formula  system  functional  remark  result
AlCl3/m-HfO2(-111) (clean surface)  adsorbed as the whole molecule, 0.76 per square nanometre  rev-vdW-DF2//r2SCAN+rVV10  not checked against measurements; counts from the monomer, though the vapour can be largely dimers  adsorption energy (negative if bound) -3.15 eV
hexafluorobutadiene adsorbed on β-Si3N4(0001) with 6.0 OH and 6.0 NH per nm²  adsorbed as the whole molecule, 0.67 per square nanometre  HSE06-D3//r2SCAN+rVV10  not checked against measurements; the surface is metastable, as it has a lower form  adsorption energy (negative if bound) -0.43 eV
CH3 adsorbed on Rh(111) precovered with 6.0 CO per nm²  1.01 nm² cell  rev-vdW-DF2  this method missed its lab check on clean surfaces  adsorption energy (negative if bound) -2.11 eV; change in adsorption energy from the clean surface (positive if weaker) 0.02 eV
SiH4 at the clean hexagonal La2O3(0001) surface  adsorbed as the whole molecule, 0.83 per square nanometre  ωB97M-V//r2SCAN+rVV10  not checked against measurements  adsorption energy (negative if bound) -0.56 eV
CHCCHCHCCH on the (111) surface of molybdenum  -  r2SCAN+rVV10//rev-vdW-DF2  the same calculation in rev-vdW-DF2 missed its lab check  adsorption energy (negative if bound) -7.89 eV; formation energy (against CH4(g) and H2(g)) 4.71 eV
Ta(NMe2)5 adsorbed on amorphous Al2O3 with 7.2 F per nm²  adsorbed as the whole molecule, 0.45 per square nanometre  ωB97M-V//r2SCAN+rVV10  not checked against measurements; partly dissociated, with a bond stretched by over 18%; one small patch, and a learned potential made the glass; the surface is metastable, as it has a lower form; a bond of the surface opens  adsorption energy (negative if bound) -2.28 eV
SiMe3(OH) adsorbed on hydroxylated monoclinic ZrO2(-111), with 4.5 bridging OH per nm²  adsorbed as the whole molecule, 0.75 per square nanometre  r2SCAN+rVV10 in VASP  not checked against measurements; at best metastable, as a reacted form is lower in r2SCAN+rVV10; a bond of the surface opens  adsorption energy (negative if bound) -1.49 eV
In(acac)3 adsorbed on α-cristobalite SiO2(101) with 4.9 single silanols per nm²  adsorbed as the whole molecule, 0.61 per square nanometre  r2SCAN+rVV10  this method missed its lab check  adsorption energy (negative if bound) -1.51 eV
SiF2I2 adsorbed on Si-terminated IrSi(011) (axes b < a < c)  -  RPBE//rev-vdW-DF2  the same calculation in rev-vdW-DF2 missed its lab check  adsorption energy (negative if bound) 0.39 eV; formation energy (against HF(g), SiH4(g), HI(g) and H2(g)) -2.98 eV
SiMe3(OMe) adsorbed on diamond(100)-(2×1), with one H on each dimer atom  adsorbed as the whole molecule, 0.99 per square nanometre  rev-vdW-DF2//r2SCAN+rVV10  not checked against measurements  adsorption energy (negative if bound) -0.37 eV
SiH2Cl2 adsorbate on the (110) face of fluorinated rutile SnO2, 4.7 terminal F/nm² and 4.7 bridging F/nm²  adsorbed as the whole molecule, 0.78 per square nanometre  r2SCAN+rVV10  not checked against measurements; depends on the slab's thickness; at best metastable, as a reacted form is lower in r2SCAN+rVV10  adsorption energy (negative if bound) -0.37 eV
CH3 adsorbed on the Si-terminated (10-11) surface of hexagonal MoSi2  -  optB88-vdW//rev-vdW-DF2  the same calculation in rev-vdW-DF2 missed its lab check  adsorption energy (negative if bound) -2.43 eV; formation energy (against CH4(g) and H2(g)) -0.02 eV
C6H6 adsorbed on N/Ti-terminated TiN(100)  -  RPBE//rev-vdW-DF2  the same calculation in rev-vdW-DF2 missed its lab check  adsorption energy (negative if bound) 0.36 eV; formation energy (against CH4(g) and H2(g)) 7.36 eV
CF2 adsorbed on Si(100)-(2×1), with one NH2 and one H on each dimer, and every NH2 on the same side of the row  coverage 0.85 per nm², intact  HSE06-D3//r2SCAN+rVV10  not checked against measurements; at best metastable, as a reacted form is lower in r2SCAN+rVV10  adsorption energy (negative if bound) -0.70 eV
Si2H6 adsorbed on the silicon-terminated (021) face of the C49 polymorph of TiSi2 (a axis shortest, b axis longest)  -  RPBE//rev-vdW-DF2  the same calculation in rev-vdW-DF2 missed its lab check  adsorption energy (negative if bound) 0.39 eV; formation energy (against SiH4(g) and H2(g)) 0.51 eV
atomic F adsorbed on GaAs(100)-(2×2), ending in As-S pairs  surface concentration 0.78E14 cm-2  HSE06-D3//r2SCAN+rVV10  not checked against measurements; a bond of the surface opens  adsorption energy (negative if bound) -2.99 eV; adsorption energy (against half a free F2 molecule) -2.22 eV
dicobalt hexacarbonyl tert-butylacetylene adsorbed on W(110), with half a layer of O in threefold hollows (2×1)  adsorbed as the whole molecule, 0.59 per square nanometre  r2SCAN+rVV10  not checked against measurements; a bond of the surface opens  adsorption energy (negative if bound) -2.68 eV
SiH4 adsorption on Si0.5Ge0.5(100), each dimer OH-terminated at Si and H-terminated at Ge, in an alternating (zigzag) arrangement along the row  adsorbed as the whole molecule, 0.82 per square nanometre  HSE06-D3//r2SCAN+rVV10  not checked against measurements; one random arrangement of the alloy  adsorption energy (negative if bound) -0.37 eV
H2O adsorbed on CoSi2(110) exposing both Co and Si atoms  -  RPBE//rev-vdW-DF2  the same calculation in rev-vdW-DF2 missed its lab check  adsorption energy (negative if bound) -0.19 eV
CO2 on the (111) surface of nickel  -  RPBE//rev-vdW-DF2  the same calculation in rev-vdW-DF2 missed its lab check  adsorption energy (negative if bound) 0.08 eV; formation energy (against H2O(g), CH4(g) and H2(g)) 2.10 eV
Mo(CO)6 on the bare (111) surface of bixbyite In2O3  adsorbed as the whole molecule, 0.56 per square nanometre  RPBE-D3//r2SCAN+rVV10  not checked against measurements; the gap nearly closes, so it's sensitive to the cell and method; a bond of the surface opens  adsorption energy (negative if bound) -0.38 eV
AlEt2Cl adsorbed on bare Cu(111)  adsorbed as the whole molecule, 1.14 per square nanometre  rev-vdW-DF2  the same calculation in r2SCAN+rVV10 missed its lab check; counts from the monomer, though the vapour can be largely dimers  adsorption energy (negative if bound) -1.24 eV
CO adsorbed on bare θ-TaN(0001), ending in Ta  adsorbed as the whole molecule, 1.12 per square nanometre  rev-vdW-DF2  the same calculation in r2SCAN+rVV10 missed its lab check; the surface is metastable, as it has a lower form  adsorption energy (negative if bound) -2.78 eV
AlHF2 adsorbed on RhAl(110) exposing both Al and Rh atoms  -  RPBE//rev-vdW-DF2  the same calculation in rev-vdW-DF2 missed its lab check  adsorption energy (negative if bound) -2.04 eV; formation energy (against Al(s), HF(g) and H2(g)) -4.12 eV
NH2 on fluorinated anatase TiO2(101), 5.2 terminal + 5.2 bridging F per nm²  adsorbed as the whole molecule, 0.86 per square nanometre  rev-vdW-DF2//r2SCAN+rVV10  not checked against measurements  adsorption energy (negative if bound) -0.46 eV
Ru(PF3)5(ads) on N-precovered Ru(0001) with an N areal density of 3.8 × 10^14 cm⁻²  lateral cell area: 1.59 nm²  rev-vdW-DF2  this method missed its lab check on clean surfaces  adsorption energy (negative if bound) -0.63 eV; change in adsorption energy from the clean surface (positive if weaker) -0.12 eV
Si2Cl6 adsorbed on the clean NiSi(010) surface, indexed in the Pnma setting with b shortest  adsorbed as the whole molecule, 0.89 per square nanometre  r2SCAN+rVV10  not checked against measurements; the thin slab distorts; the surface is metastable, as it has a lower form; at best metastable, as a reacted form is lower in r2SCAN+rVV10  adsorption energy (negative if bound) -0.79 eV
ZrCp(NMe2)3 adsorbed on bare AlN(10-10)  adsorbed as the whole molecule, 0.59 per square nanometre  RPBE-D3//r2SCAN+rVV10  not checked against measurements; partly dissociated, with a bond stretched by over 18%; at best metastable, as a reacted form is lower in r2SCAN+rVV10  adsorption energy (negative if bound) -4.07 eV
trimethyl(pyrrolidino)silane adsorbed on bare Cu2O(111)  adsorbed as the whole molecule, 0.81 per square nanometre  HSE06-D3//r2SCAN+rVV10  not checked against measurements  adsorption energy (negative if bound) -1.74 eV
Al(acac)Cl2 adsorbed on Al-terminated θ-CuAl2(001)  acac: acetylacetonate  RPBE//rev-vdW-DF2  the same calculation in rev-vdW-DF2 missed its lab check; an adsorbate has partly split  adsorption energy (negative if bound) -0.39 eV; formation energy (against Al(s), CH4(g), H2O(g), HCl(g) and H2(g)) 1.85 eV
NEt3 adsorbed on 4H-SiC(0001), with one OH on each top Si atom  adsorbed as the whole molecule, 1.02 per square nanometre  r2SCAN+rVV10  not checked against measurements; an idealized termination  adsorption energy (negative if bound) -0.62 eV
Ru(EtCp)2 adsorbed on a free monolayer of h-BN  coverage 0.74 per nm², intact  ωB97M-V//r2SCAN+rVV10  not checked against measurements  adsorption energy (negative if bound) -0.81 eV